We ran r2SCAN on an O atom (bonded to 1 In and 2 Ga at 1.89 to 2.20 Å) in amorphous InGaZnO4 (defect-free, quenched sample 1) (remark: such values missed their lab check; a learned potential made the glass) and found that its ¹⁷O QCC (C_Q) is 4.93 MHz and its quadrupole asymmetry parameter η is 0.32.